Calculated properties

## gas-phase dissociation HfCp(OMe) → Hf(OMe) + Cp
B2GP-PLYP-D3(BJ)//ωB97X-D3(BJ) results
remark: not checked against measurements
bond dissociation energy at 0 K: 4.40 eV

## transition state in the aqueous oxidation of the Si-Si bond of SiH-Si under the dimer of a nine-atom cage cut from Si(100) and capped with H (a cluster model of silicon) by peracetic acid, 3 further explicit waters, etchant at 1 mol/L, one-step oxidation; at this point: 2 Si-O bonds form, Si-Si breaks, O-O breaks and 4 H transfers
ωB97M-V/SMD//B3LYP-D4 results
Wiberg index of the scissile Si–Si bond to the leaving group: 0.77
partial charge on the central Si from IAO population analysis: 0.41 e
IAO partial charge of the leaving silicon atom: 0.19 e
Si-O WBO (bond being formed): 0.42

## As in place of one Al atom 2.5 Å below the Al/Sc-terminated Al3Sc(111) surface
rev-vdW-DF2 results
height h of As above the top atoms of the bare surface: -2.55 Å
As off-centering distance: 0.06 Å
shortest As–Sc distance: 2.71 Å
shortest As–Al distance: 2.90 Å
Bader charge on As: -1.38 e
maximum host-atom displacement: 0.19 Å

## amorphous In-Zn oxide (In:Zn = 2:1), In atom (bonded to 6 O; 3.06 Å from the defect) at interstitial H (charge -1; as H on metal; nearest metals In at 1.9 Å, In at 1.9 Å, In at 3.0 Å, In at 3.1 Å and In at 3.4 Å)
HSE06 on r²SCAN geometries results
remark: such values missed their lab check, which had only other elements; a learned potential made the glass; the structure isn't a minimum in HSE06; usually not the lowest form at this charge
¹¹⁵In nuclear quadrupole coupling constant (C_Q): 350 MHz

## isolated neutral Cr–Ta diatomic system, lowest electronic state found, relative to the separate atoms
scalar-relativistic MP2 results
remark: not checked against measurements; lacks spin-orbit coupling, which matters here; far from CCSD(T), as second order isn't enough
pair potential V(r) at r = 1.2 Å: 32.54 eV
pair potential V(r) at r = 1.3 Å: 13.81 eV

## amorphous In-Ga-Zn oxide (In:Ga:Zn = 3:1:2), Zn atom (bonded to 4 O at 1.87 to 2.02 Å), defect-free, quenched sample 2
LAK on r²SCAN geometries results
remark: such values missed their lab check; a learned potential made the glass
C_Q (e²qQ/h) of ⁶⁷Zn: -30.5 MHz

## HfO2 (amorphous, 6.7 surface OH per nm²), surface Hf atom (bonded to 6 O, and to N of the adsorbate; 1.4 Å below the adsorbate-free surface's top heavy atom) beside intact adsorbed Zr(NMe2)4, coverage 0.84 per nm²
r²SCAN ΔSCF on r²SCAN+rVV10 geometries results
remark: its lab check passed, but had no case like this; one small patch, and a learned potential made the glass; at best metastable, as a reacted form is lower; a bond of the surface opens; less sure for a transition metal in a compound
Hf 4f7/2 binding energy shift relative to the substrate peak: 0.55 eV
initial-state contribution to the Hf 4f7/2 core-level shift relative to the substrate peak: 0.43 eV
final-state (screening) contribution to the Hf 4f7/2 binding energy shift from the substrate line: 0.12 eV

## amorphous 1:2:1 indium-gallium-zinc oxide, In atom (with a share of the trapped electrons; neighbours O at 2.15, 2.17 and 2.18 Å; H at 2.43 Å; nearest metal Ga at 2.68 Å; 1.63 Å from the defect) at an O vacancy holding one H (charge -1; as H on metal; the missing O was bonded to 1 In and 2 Ga; nearest metals In at 1.6 Å, Ga at 1.7 Å, Ga at 2.0 Å, Zn at 3.4 Å and In at 3.8 Å)
r2SCAN meta-GGA results
remark: a learned potential made the glass; metals trap two of the electrons, and in HSE06 such forms are almost never as stable as charge +1
sphere-projected s population difference for the same atom (defective minus defect-free): 0.15

## Si4O5N2 in the amorphous state
PBEsol on r²SCAN+rVV10 cells results
remark: a learned potential made the glass
computed HOMO–LUMO gap including tail states: 4.09 eV

## monoclinic (P21/c) HfO2 with La on 6.25% of the cation sites, compensating vacancies on 1.56% of the O sites and uncompensated vacancies on 3.12% of the O sites, stress-free, one quasi-random Hf30La2O61 cell
r²SCAN+rVV10 results
remark: not checked against measurements
shortest pseudocubic lattice parameter: 5.094 Å
length of the middle pseudocubic axis: 5.213 Å
length of the longest pseudocubic cell edge: 5.255 Å

## gaseous Hf(OMe)4(NHMe2), name: (dimethylamine)tetramethoxohafnium
r²SCAN-D4//ωB97X-D3(BJ) results
remark: not checked against measurements
IE_v: 8.16 eV

## CH2C(C)CH adsorbed on Ru(0001) with a precoverage of 3.9 CN nm⁻², 1.02 nm² cell
rev-vdW-DF2 results
net atoms-in-molecules (AIM) charge of the adsorbate: -0.69 e
adsorbate-induced work function change: -0.24 eV
highest harmonic vibrational frequency of the adsorbate: 3145 cm^-1

## gas-phase reaction SiH(NMe2)3 + H2O → Si(NMe2)3(OH) + H2
ωB97M-V//PBE0-D3(BJ) results
remark: not checked against measurements; the barrier from the reactants' complex may be much higher
enthalpy of activation at 298 K (one step, relative to separated reactants): 140.3 kJ mol⁻¹
one-step free-energy barrier at T = 298 K and p = 1 bar, measured from the isolated reactants: 189 kJ mol⁻¹
one-step free-energy barrier at T = 500 K and p = 1 bar, measured from the isolated reactants: 222 kJ mol⁻¹
one-step free-energy barrier at T = 700 K and p = 1 bar, measured from the isolated reactants: 255 kJ mol⁻¹

## Si–Ge bond cleavage in SiH2(OH)-Ge(SiH3)3 (a cluster model of SiGe) by HF2⁻ in aqueous solution, 3 further explicit waters, etchant at 1 mol/L, associative path
r²SCAN-D4/SMD//B3LYP-D4 results
remark: this method missed its lab check; in ωB97M-V/SMD it lies below a neighboring minimum, so is no barrier from that side; the vibrations don't confirm a saddle
ΔG of TS2 vs. separated reactants (Si–Ge cleavage, 25 °C): 22.6 kJ mol⁻¹

## single Rh atom on freestanding graphene with a divacancy reconstructed into three pentagons and three heptagons
RPBE on r²SCAN+rVV10 geometries results
remark: the same calculation in r2SCAN+rVV10 missed its lab check
−ΔE_ads at the most stable site, relative to the free atom: 2.34 eV
transition-state energy relative to the isolated atom, for passage through the sheet: 1.33 eV
most favourable site energy, adatom on the perfect sheet taken as zero: -1.43 eV
energy of the penetration transition state referenced to the adatom on the pristine sheet: 2.23 eV

## SiO2 (amorphous, 4.1 surface OH per nm²), Si atom (in C6H16NSi; bonded to N and 2 C, and to O of the surface) of the adsorbed product of the step O-H* + SiMe3(NEt2) → O-SiMe2(NEt2)* + CH4, coverage 0.69 per nm²
r²SCAN ΔSCF on r²SCAN+rVV10 geometries results
remark: its lab check passed, but had no case like this; one small patch, and a learned potential made the glass; the surface is metastable, as it has a lower form; the product may have lower forms
Si 2p3/2 XPS peak position on a binding-energy scale zeroed at the adsorbate-free surface's vacuum level and calibrated with one measured line: 106.96 eV
Si 2p3/2 binding energy shift relative to the substrate peak: -1.90 eV
initial-state contribution to the Si 2p3/2 core-level shift relative to the substrate peak: -1.67 eV
final-state (screening) contribution to the Si 2p3/2 binding energy shift from the substrate line: -0.23 eV

## amorphous Si3N4 with 4.3 F and 4.3 NH per nm², etch step (*N)SiF3 + H(g) → *NH + SiF3(g) (H• breaking the last Si-N back bond, from the N side; once the site has reacted with 2 HF), at a site with one Si that starts bonded to F at 1.57, F at 1.58, F at 1.58 and N at 1.67 Å, whose 1.67 Å bond breaks, 1.16 nm² cell
r²SCAN+rVV10 results
remark: one patch of a glass that a learned potential made; one site of one small amorphous model; the surface is metastable, as it has a lower form
slab HOMO energy vs. vacuum before the reaction step: -6.19 eV
energy of the lowest unoccupied state of the initial slab, referenced to vacuum: -1.97 eV
transition-state shift in the cell's outward dipole moment, referenced to the surface before the step: -0.24 e Å
q_Hirshfeld(reacting N, TS): -0.27 e

## Co in place of one Ir atom 4.4 Å below the Ir(111) surface
RPBE on rescaled rev-vdW-DF2 geometries results
remark: the same calculation in rev-vdW-DF2 missed its lab check on pure metals
substitution energy E_sub (Co from FM bulk Co, Ir to bulk Ir): 0.15 eV

## wurtzite Al0.67Sc0.33N with B on 16.7% of the cation sites, stress-free, one quasi-random Al24Sc16B8N48 cell, single domain
r²SCAN+rVV10 results
e33^clamped-ion: -0.44 C/m2
relaxed-ion minus clamped-ion piezoelectric constant e33: 2.94 C/m2
clamped-ion C33: 389 GPa

## copper segregated at the Ru(0001)∥Si-terminated 3C-SiC(111) coincidence interface, most stable site, one solute atom per 0.76 nm², matched at 4:3 surface cells, rotated by 30°, SiC strained by 1.4% and 1.4%
r2SCAN meta-GGA results
remark: an idealized interface, with no sites tried inside the SiC
solute-to-nearest-Si distance for the Cu solute: 2.40 Å
solute-to-nearest-Ru distance for the Cu solute: 2.63 Å
solute-to-nearest-C distance for the Cu solute: 3.29 Å
Cu solute charge from Bader analysis: -0.05 e
Hirshfeld-projected local moment on the Cu impurity atom: 0.00 Bohr magnetons
copper solute atomic volume from Voronoi analysis: 14.3 Å3

## O* on Al/Co-terminated CoAl(110), the most weakly bound atom of an adsorbed layer of 10.3 O atoms/nm² (7 per cell), with the others left on the surface, most stable site
rev-vdW-DF2 results
remark: magnetic, but relaxed without spin
maximum host displacement Δr_max due to all O atoms in the cell: 0.88 Å
host deformation energy E_def (per cell, all O atoms combined): 2.89 eV

## bare Pt(111), reaction RuO4 → RuO3* + O*, 1.07 nm² cell
r²SCAN+rVV10 results
remark: a structure isn't fully relaxed
Bader charge of the reacting Pt atom at the transition state: 0.10 e
Bader charge of the reacting Ru atom at the transition state: 1.89 e
Bader charge of the reacting O atom at the transition state: -0.81 e

## substitutional Ge on one Al site 2.3 Å below the Al-terminated θ-CuAl2(001) surface
rev-vdW-DF2 results
height h of Ge above the top atoms of the bare surface: -2.28 Å
Ge off-centering distance: 0.04 Å
shortest Ge–Cu distance: 2.58 Å
shortest Ge–Al distance: 2.64 Å
Bader charge on Ge: -0.62 e
maximum host-atom displacement: 0.13 Å

## amorphous In-Ga-Zn oxide (In:Ga:Zn = 1:3:2), Ga atom (bonded to 5 O; to 4 O without the defect; 2.76 Å from the defect) at interstitial H (charge -1; as H on metal; nearest metals Ga at 1.6 Å, Ga at 2.4 Å, Zn at 2.4 Å, Ga at 2.8 Å and Zn at 2.9 Å)
r2SCAN meta-GGA results
remark: such values missed their lab check; a learned potential made the glass; usually not the lowest form at this charge; includes a lasting rearrangement of the glass
nuclear quadrupole coupling constant C_Q of ⁷¹Ga: 21.8 MHz
quadrupolar asymmetry: 0.01

## amorphous InGaZnO4 of low density (5.53 g/cm³), Zn atom (bonded to 4 O; 3.50 Å from the defect) at interstitial H (charge -1; as a hydroxyl; nearest metals Ga at 2.4 Å, Zn at 2.5 Å, Ga at 2.7 Å, In at 2.9 Å and Zn at 3.0 Å)
r2SCAN meta-GGA results
remark: such values missed their lab check; a learned potential made the glass; metals trap two of the electrons, and in HSE06 such forms are almost never as stable as charge +1; includes a lasting rearrangement of the glass
C_Q (e²qQ/h) of ⁶⁷Zn: 39.3 MHz
quadrupolar asymmetry: 0.70

## gaseous ZrS, name: zirconium monosulfide
ωB97M-V//ωB97X-D3(BJ) results
remark: a ground state's spin is unsure; spin-contaminated
spin multiplicity of the lowest electronic state: 1

## Ti5Si3 in P63/mcm, interstitial Ag (Ag_i)
r2SCAN meta-GGA results
remark: not checked against measurements; it pushes an atom of Si off its site
impurity formation energy of Ag with μ_Ag = E_bulk(Ag): 2.58 eV

## Ge–Si bond-breaking reaction with two HF in aqueous etching of SiGe, modeled by the GeH2(SiH3)-SiH3 cluster, 3 further explicit waters, etchant at 1 mol/L, its parts already together, direct path with no adduct
PBE0-D3(BJ)/SMD//B3LYP-D4 results
remark: this method missed its lab check; ωB97M-V's barriers for Ge and SiGe are far above those from measured etch rates
Gibbs free energy barrier at 25 °C (largest rise from the reactants or any preceding minimum): 181.7 kJ mol⁻¹
decadic logarithm of the Eyring–Polanyi rate per bond in s⁻¹ at 25 °C with the pre-formed etchant complex at 1 mol dm⁻³: -19.0

## a shorted capacitor of polar (Pca21) Hf0.5Zr0.5O2 (001) between Zr-ended ZrB2(0001) electrodes, 8 cation planes thick, ordered alloy, AlB2-type ZrB2 strained to fit the film, abrupt single-domain model, polarization counted from cubic fluorite, at the interface that the polarization points toward
r²SCAN+rVV10 results
remark: not checked against measurements; the film became distorted at an interface; the film reconstructed here
interfacial density of contacts between film Zr and electrode Zr atoms: 13.9 per nm²
closest-contact distance d_min from film-side Zr to electrode-side Zr: 3.18 Å
mean contact length d_mean between the film's zirconium and the electrode's zirconium: 3.50 Å

## amorphous 5:1:3 indium-gallium-zinc oxide, O atom (bonded to 3 In and 1 Zn; 3.32 Å from the defect) at an O vacancy (charge 0; the missing O was bonded to 3 In and 1 Zn; nearest metals In at 1.7 Å, In at 1.9 Å, Zn at 2.2 Å, In at 2.7 Å and In at 3.5 Å)
LAK on r²SCAN geometries results
remark: such values missed their lab check; a learned potential made the glass
C_Q (e²qQ/h) of ¹⁷O: -1.62 MHz

## oxidative attack of aqueous HO2⁻ on the Si–Sn bond of the SiH3–SnH3 cluster model of SiGeSn, 3 further explicit waters, etchant at 1 mol/L, multistep oxidation
DLPNO-CCSD(T)/CBS//B3LYP-D4 plus ωB97M-V/SMD solvation results
remark: this method missed its lab check
Gibbs free energy barrier at 25 °C (largest rise from the reactants or any preceding minimum): 35.0 kJ mol⁻¹
base-10 logarithm of the per-bond Eyring rate in s⁻¹ at 25 °C and an etchant concentration of 1 mol L⁻¹: 6.7

## diamond-cubic Ge in Fd-3m, B on Ge's site, charge -1, no free-carrier scattering
r²SCAN + T-matrix and Boltzmann transport results
remark: this method missed its lab check on dopants that give free carriers
threshold defect concentration (10% decrease in lattice thermal conductivity κ_lat, 300 K): 3.4e+19 cm^-3
threshold defect concentration (50% decrease in lattice thermal conductivity κ_lat, 300 K): 6.6e+20 cm^-3